Computed values

| Crystal | Symmetry | Functional | K0 [GPa] |
|---|---|---|---|
| EuC2 | C2/c | r2SCAN | 52 |